First-principles data

According to r2SCAN+DMFT at 600 K with no U on the anions and a fixed double counting, paramagnetic, at long wavelengths, Ni5Ti3O12 (R3) (double counting: fixed, bands: r2scan, kelvin: 600, wavelength: 633) has a long-wave refractive index by DMFT of 3.11.
According to rev-vdW-DF2, Li2PtAg2 (R-3m) has a net moment of 0.0 μB per atom.
At the r2SCAN+rVV10 level, the (013) orthorhombic CuRb3O2F2 surface (Pmma) (remark: perhaps lowered by a distortion) shows a surface energy of 0.2 J/m².
According to r2SCAN+U, monoclinic IrNiLa2O6 (P2_1/c) has a density of 8.34 g/cm³ and an energy above competing phases of -4 meV/atom.
According to r2SCAN+rVV10, tetragonal SnZn2GeP4 (I-4) (temperature: 300) has a lattice thermal conductivity along c at 300 K by the Boltzmann equation in r2SCAN of 33.84 W/(m K).
At the DFT (r2SCAN) level, monoclinic MnCaSiS4 (C2/c) shows a computed least direct gap of 2.47 eV.
According to DFT (r2SCAN), orthorhombic PtSi2 (Pnnm) has a volume of 16 Å³ per atom.
At the Boltzmann equation in PET-MAD, on a structure that the potential relaxed and DFT didn't level, spinel Co2ZnO4 (temperature: 300) shows a share of the lattice thermal conductivity that is tunnelling between modes at 300 K by the Boltzmann equation in a learned potential of 1.43 %, a share of the heat-carrying phonons' scattering that is by four-phonon collisions at 300 K by the Boltzmann equation in a learned potential of 3.6 %, a free path beyond which half of the heat is carried at 300 K by the Boltzmann equation in a learned potential of 173.8 nm, a lattice thermal conductivity along a at 300 K by the Boltzmann equation in a learned potential of 54.65 W/(m K), a lattice thermal conductivity along b at 300 K by the Boltzmann equation in a learned potential of 54.65 W/(m K) and a lattice thermal conductivity along c at 300 K by the Boltzmann equation in a learned potential of 54.65 W/(m K).
At the hybrid DFT (HSE06) level, trigonal Tl5KO3 (P31m) shows an assured complexity factor of the holes in HSE06 of 5.4, an assured density-of-states mass of the holes in HSE06 of 1.92 mₑ, a complexity factor of the electrons in HSE06 of 1.3, an electron mass in HSE06, in the lightest direction of 0.17 mₑ, an electron mass in HSE06, in the heaviest direction of 0.34 mₑ and a least vertical distance from the electrons' band to the next, near its edge, in HSE06 of 0.78 eV.
According to hybrid DFT (HSE06), SrSn3O4 (P-62c) has a computed band gap of 2.4 eV.
According to r2SCAN+rVV10, rhombohedral ordered GeTe0.75Se0.25 (R3m) (temperature: 300) has a lattice thermal conductivity in its best direction at 300 K by the Boltzmann equation in r2SCAN of 2.57 W/(m K), a mean lattice thermal conductivity with one isotope of each element at 300 K by the Boltzmann equation in r2SCAN of 2.14 W/(m K), a share of the heat-carrying phonons' scattering that is by four-phonon collisions at 300 K by the Boltzmann equation in r2SCAN of 11.7 %, a free path beyond which half of the heat is carried at 300 K by the Boltzmann equation in r2SCAN of 9.8 nm, a lattice thermal conductivity along a at 300 K by the Boltzmann equation in r2SCAN of 2.57 W/(m K) and a lattice thermal conductivity along b at 300 K by the Boltzmann equation in r2SCAN of 2.57 W/(m K).
According to r2SCAN+U, orthorhombic Cu2O3 (Fdd2) has an energy of formation of -0.5 eV per atom.
At the DFT (r2SCAN) level, orthorhombic Y5Si2Sb2 (Cmce) shows a volume of 26 Å³ per atom.
According to DFT (r2SCAN), tetragonal ordered In0.75Ga0.25 (P4/mmm) has an energy of formation of 0.1 eV per atom.
According to r2SCAN+rVV10, trigonal Te4Se (P3_121) has a shear modulus of 15 GPa and a Young's modulus of 37 GPa.
According to DFT (r2SCAN), tetragonal Zn4PtNi3 (P4/mmm) has a phonon-limited resistivity at 300 K along the best direction in r2SCAN of 2.78 μΩ cm.
According to r2SCAN with the gap of HSE06, with independent particles, LaGaN2 (Pbca) has a highest principal refractive index at 532 nm of 2.68.
According to DFT (r2SCAN), tetragonal Zr2N (I4_1/amd) has a net moment of 0.0 μB per atom.
According to r2SCAN with the gap of HSE06, with independent particles, monoclinic Ti2LaSrO5N (Pc) has a film's extinction coefficient k at 532 nm of 0.00 and a film's refractive index n at 532 nm of 2.62.
At the hybrid DFT (HSE06) level, CdAl2SiN4 (Pmn21) shows a computed least direct gap of 4.02 eV and a computed band gap with spin-orbit coupling of 3.75 eV.
At the HSEsol level, hexagonal ordered In0.5Al0.5Te (P6_3mc) shows a net moment of 0.0 μB per atom.
At the PET-MAD, in a cluster expansion on structures that the potential relaxed and DFT didn't level, monoclinic Sn2PbGeTe4 (Cm) (pair: Pb Sn) shows a disordering temperature by a learned potential's cluster expansion of 60 K, a temperature of full disorder by a learned potential's cluster expansion of 410 K, a share of antisites at 1000 K by a learned potential's cluster expansion of 64 % and an ordering energy by a learned potential's cluster expansion of 1 meV per atom.
According to r2SCANh, 27R-SiC has a net moment of 0.0 μB per atom.
At the r2SCAN's bands fitted to HSE06's (with spin-orbit coupling) level, cubic antiperovskite Ca3GeO (Pm-3m) (temperature: 300, bands: hse06, doping: 20) shows a band gap of the bands used, in HSE06 with spin-orbit coupling, negative for an overlap of 0.42 eV.